Computed values

| formula | space group | case | method | remark | result |
|---|---|---|---|---|---|
| cubic scandium(III) oxide | Ia3̄, cubic | (Zr_{Sc}–Zr_{Sc}) defect complex, most stable geometry for each charge state | hybrid DFT (HSE06) | the supercell may bias an open shell's anisotropy; not checked against measurements | lowest principal value of the force dipole tensor at defect charge q = -1, Fermi level at the top of the valence band (positive when it dilates the crystal) 6.8 eV; intermediate principal value of the elastic dipole tensor (positive = expansive) for charge state -1, Fermi level at the VBM 9.9 eV; largest principal value of the elastic dipole tensor in charge state -1 with the Fermi level at the VBM (positive for lattice expansion) 12.1 eV |
| Si-O scission by HF with H₃PO₄ (aqueous, SiO₂ modeled as the cluster Si(OSiH₃)(OH)₂-OH) | - | associative route in 1 M pre-associated etchant with 3 extra explicit solvent waters | ωB97M-V/SMD//B3LYP-D4 | this method missed its lab check | gas-phase electronic contribution to the activation free energy at 25 °C -74.8 kJ mol⁻¹; solvation part of ΔG_act (continuum model, T = 25 °C) 53.8 kJ mol⁻¹; contribution of the zero-point energy change to the free energy of activation at 25 °C 15.2 kJ mol⁻¹; thermal enthalpy contribution to the Gibbs free energy of activation at 25 °C -5.6 kJ mol⁻¹; entropic component of the activation free energy (−TΔS, 25 °C) 68.0 kJ mol⁻¹ |
| amorphous In-Ga-Zn oxide (In:Ga:Zn = 3:1:2) | - | O atom (bonded to 2 In, 1 Ga and 1 Zn; 3.67 Å from the defect) at an O vacancy (charge 0; the missing O was bonded to 2 In, 1 Ga and 1 Zn; nearest metals In at 1.7 Å, Ga at 1.8 Å, In at 2.7 Å, Zn at 2.7 Å and Ga at 3.6 Å) | DFT (r2SCAN) | not checked against measurements; a learned potential made the glass; with the core hole its sign may differ | O 1s BE shift (initial state only) vs. mean O BE of the defect-free film -0.36 eV; ΔE_B(O 1s, initial state) with respect to the same site in the defect-free cell 0.08 eV |
| GaAs (F-43m) with Hg on 3.12% of the Ga sites (6.9×10²⁰ cm⁻³) | - | periodic array of neutral dopants, at the undoped r2SCAN lattice, no spin-orbit coupling | DFT (r2SCAN) | not checked against measurements | Fermi velocity relative to that of the undoped band, corrected for supercell zone folding 0.98; retained spectral weight (unfolded band, Fermi surface) 78 %; relative Hg weight in the band's Fermi-surface states 6.0 %; contribution of the replaced host atom to the band at the Fermi surface before doping 0.9 % |
| ordered In₀.₇₅Al₀.₂₅As | P4̄3m, cubic | Ag_{Al}, chemically ordered alloy | DD-RSH-CAM | - | Ag–As nearest-neighbour bond length for charge 0 2.54 Å; displacement of Ag from the lattice site in charge state 0 0.07 Å; Ag–As nearest-neighbour bond length for charge -1 2.56 Å; displacement of Ag from the lattice site in charge state -1 0.01 Å; Ag–As nearest-neighbour bond length for charge -2 2.56 Å; displacement of Ag from the lattice site in charge state -2 0.01 Å |
| P on Ru's site in amorphous Ru37Ta37N26 | - | mean over sites | PBEsol on r2SCAN geometries | not checked against measurements; a learned potential made the glass; only 1 site gave a value; sites were chosen for an easy hop of the host's atom | E_bind to an adjacent Ru vacancy (> 0 for attraction) 0.14 eV; vacancy-mechanism activation energy referenced to Ru self-diffusion, ΔE_m − E_b with E_b positive for attraction -0.06 eV |
| cubic Y2O3 | Ia-3 | Si on Y's site next to a vacancy of O, charge +3, on the Y site with 6 O at 2.25 to 2.33 Å, atom: Y with 5 O at 2.13 to 2.49 Å, 2.4 Å from the defect | HSE06 ΔSCF on r2SCAN geometries | such values missed their lab check, which had only other elements | yttrium 3d core-electron binding energy minus its value at the same site in the defect-free lattice 1.29 eV; Y 3d binding energy minus its site-averaged value in the defect-free lattice 1.38 eV |
| CCF₂ on Ir(100) | - | - | rev-vdW-DF2 | this method missed its lab check | energy of formation from CH₄(g), HF(g) and H₂(g) 2.86 eV |
| untwisted (0°) GaS bilayer with AbbA BccB interlayer registry | - | at 4 GPa vertical pressure, sites listed from the bottom up, capitals for anions | rev-vdW-DF2 | not checked against measurements | vacuum-aligned VBM (upper-side vacuum) -5.909 eV; E_CBM w.r.t. the vacuum above the top surface -4.118 eV |
| α-cristobalite SiO2(101) with 4.9 single silanols per nm² | - | band of the bend of OH bonded to Hf (mixed with the Hf-O stretch of OH bonded to Hf; torsion of OH bonded to Si; the lower in wavenumber of 2 such; one mode per cell) at the reacting site before the step O-HfCl(OH)2* + H2O → O-Hf(OH)3* + HCl (earlier: HfCl4 binds at O-H and loses Cl as HCl, then H2O replaces the grafted group's Cl with OH, releasing HCl (twice)), 1.6 nm² cell | rev-vdW-DF2 | such values missed their lab check in r2SCAN+rVV10 | band position (harmonic approximation) 503 cm-1 |
| rutile TiO2 | P42/mnm | Mo on Ti's site, net spin 1 μB at charge +1 and 2 μB at charge 0 | DD-r2SCAN | depends on the cell's size | mass-weighted atomic displacement between the relaxed +1 and 0 charge states 2.96 amu^½ Å; maximum ionic displacement between the +1 and 0 charge states 0.14 Å |
| In-Ga-Zn oxide (amorphous, 1:3:6 metal atomic ratio) | - | H atom (neighbours Ga at 1.56 Å (which has 3 O), Zn at 1.98 Å (4 O); nearest O at 2.17 and 2.59 Å) at an O vacancy holding one H (charge 0; as H on metal; the missing O was bonded to 1 In, 2 Ga and 1 Zn; nearest metals Zn at 1.7 Å, Ga at 1.9 Å, Ga at 2.3 Å, In at 2.7 Å and Ga at 3.2 Å) | HSE06 on r2SCAN geometries | not checked against measurements; a learned potential made the glass; it may ionize in a larger cell; this form is never the stable one in HSE06 | A_iso(¹H) 9.7 MHz; A_min(¹H) (hyperfine principal value of smallest magnitude) 7.9 MHz; ¹H hyperfine coupling tensor principal component (intermediate in magnitude) 9.3 MHz; A_max(¹H) (hyperfine principal value of largest magnitude) 12.0 MHz |
| periodic bulk crystal of LaCl₃ | P63/m | etch reaction LaCl3(s) + 3 HCOOH(g) → La(HCOO)3(g) + 3 HCl(g) | ωB97M-V//r2SCAN+rVV10 | only r2SCAN+rVV10 has a lab check's verdict | ΔE_overall per atom removed 3.34 eV |
| the gas-phase abstraction Pt(CH3)2(cod) + O → Pt(cyclo[CH2CH2CHCHCH2CHCHCH])(CH3)2 + OH | - | cod: 1,5-cyclooctadiene | PW6B95-D3(BJ)//ωB97X-D3(BJ) | the same calculation in ωB97M-V missed its lab check on activation energies | TS enthalpy relative to isolated reactants (triplet surface, T = 298 K) -40.5 kJ mol⁻¹ |
| reactant complex of the gas-phase protolysis Ir(acac)3 + CH3OH → Ir(CH3O)(acac)2 + Hacac | - | singlet; Hacac: acetylacetone (enol), acac: acetylacetonate | ωB97X-D3(BJ) | - | r_H–O (bond formed during the reaction) 1.93 Å; hydrogen-oxygen bond order from Mayer analysis for the bond that the reaction forms 0.03 |
| amorphous Ga-Zn oxide (Ga:Zn = 5:1) | - | O vacancy with one H 2.3 Å away (charge 0; as H on metal; the missing O was bonded to 3 Ga; the metals nearest to the vacant site are Ga at 1.8 Å, Ga at 2.0 Å, Ga at 2.2 Å, Ga at 3.1 Å and Zn at 3.4 Å) | LAK on r2SCAN geometries | not checked against measurements; a learned potential made the glass; this form is never the stable one in HSE06 | second-moment width √M_2 of the full In, Ga and H ESR hyperfine envelope 80.1 mT; second-moment width √M_2 of the full In, Ga and H ESR hyperfine envelope omitting the nucleus with the largest share of M_2 4.3 mT; spin delocalization (participation ratio, fraction of the ~170-atom cell) 0.032 |
| interstitial H near the interface of nitrided SiO2 on Si0.75Ge0.25(110) strained to Si | - | 9.5 Å into the Si0.75Ge0.25 from interface 1, bonded to 2 Si at charge +1, bonded to 1 Si at charge -1 | TASK | one site in one model; the same calculation in HSE06 missed its lab check | (+1/-1) charge transition level above the VBM of Si₀.₇₅Ge₀.₂₅ 0.36 eV |
| silicon (100) surface in the 2×1 reconstruction with one fluorine atom bonded to each dimer atom | - | Zr atom (bonded to 4 N, and to F of the surface) of intact adsorbed Zr(NMe2)4, θ = 0.85 nm⁻² | r2SCAN on r2SCAN+rVV10 geometries | at best metastable, as a reacted form is lower | ground-state Bader charge of Zr 2.36 e; Bader charge of Zr with the core hole (hole charge included) 2.28 e; Bader electrons gained by the adsorbate upon core-hole creation (overestimates the charge transfer) 0.15 |
| Si₃Ge (P-4m2) doped with indium to 3.8×10²⁰ cm⁻³ (3.12% of the germanium sites) | - | ordered alloy, periodically repeated neutral dopants, lattice constants fixed at the undoped r2SCAN values, no SOC | LAK on r2SCAN geometries | the same calculation in HSE06 missed its lab check | rigid-band c-axis hole optical mass of the dopant-free host at the same carrier concentration 0.338 m_0; optical effective mass perpendicular to the c axis of the undoped host in the rigid-band approximation at the same hole concentration 0.341 m_0 |
| In-Ga-Zn oxide (amorphous, 3:1:1 metal atomic ratio) | - | O atom (bonded to 1 In, 1 Ga and 1 Zn; 3.49 Å from the defect) at an O vacancy with one H 3.6 Å away (charge -1; as H on metal; the missing O was bonded to 3 In; the metals nearest to the vacant site are Ga at 1.7 Å, In at 1.7 Å, In at 2.3 Å, In at 3.1 Å and In at 3.1 Å) | DFT (r2SCAN) | not checked against measurements; a learned potential made the glass; it may ionize in a larger cell; metals trap two of the electrons, and in HSE06 such forms are almost never as stable as charge +1; without the cell's charged background, about 0.2 eV higher per unit of positive charge; with the core hole its sign may differ | O 1s BE shift (initial state only) vs. mean O BE of the defect-free film -0.07 eV; ΔE_B(O 1s, initial state) with respect to the same site in the defect-free cell -0.06 eV |
| hydroxylated monoclinic ZrO₂(1̄11) surface (4.5 bridging OH/nm²) | - | N atom (bonded to H, C and N; donating an H bond to O) of intact adsorbed 1,2,4-triazole, θ = 0.75 nm⁻² | r2SCAN+rVV10 | - | length of the N–H bond 1.04 Å; length of the N–C bond 1.34 Å; nitrogen–nitrogen bond length 1.35 Å; H···O distance of the donated hydrogen bond 1.78 Å; height above the topmost non-hydrogen atom of the adsorbate-free surface 1.5 Å |
| β-trisilicon tetranitride | - | (Hᵢ–O_{N}) defect complex, N site surrounded by 3 Si atoms averaging 1.73 Å away, m_tot(q = +2) = 0 μB, m_tot(q = +1) = 1 μB | hybrid DFT (HSE06) | one charge is never the lowest (negative U); the pair isn't bound at some charges | transition level ε(2+/1+) measured from the VBM 4.08 eV; transition level ε(2+/1+) measured down from the CBM 1.69 eV |
| baddeleyite-type hafnium dioxide | - | (Zr_{Hf}–La_{Hf}) defect complex, charge +2, spin 3/2, about C1 symmetry, nucleus: O with 3 Hf at 2.13 to 2.28 Å and 1 O at 2.37 Å, with the most spin | DD-PBE0 on HSE06 geometries | - | isotropic part of the ¹⁷O hyperfine tensor -14.1 MHz; ¹⁷O anisotropic hfi parameter (A∥ − a)/2 -39.5 MHz; quadrupolar coupling constant χ of oxygen-17 -13.8 MHz; spin density integrated over the atom's Voronoi cell 0.790 electrons |
| coherent Si₀.₅Ge₀.₅/Si(001) heterostructure with Si₀.₅Ge₀.₅ strained to the substrate | - | Ge atom (bonded to 3 Si at 2.40 to 2.49 Å; 2.1 Å from the defect's centre; 7.8 Å into the Si0.5Ge0.5 from the other interface) at a Si vacancy (charge -1; spin moment 1 μB; 7.7 Å into the Si0.5Ge0.5 from the interface) in a stack | PBEsol ΔSCF on HSE06 geometries | atoms' shifts narrowly missed their lab check; one small model of the interface; the mean of any spin-split line | Ge 2p core-level shift (CLS) referenced to the same atom in the defect-free cell -0.74 eV |